DFT results

NiPd4 in I4/m, (110) surface; DFT-r2SCAN; electron work function 4.64 eV
ordered Ti5Ge1.5Si1.5 (10-10) in P-62m; DFT-r2SCAN; electron work function 4.57 eV
CsCl-type MgPd in Pm-3m, (211) surface; DFT-r2SCAN; electron work function 3.90 eV
NiCu6Ge (111) in P4/mmm, ISPIN = 1; DFT-r2SCAN; electron work function 4.55 eV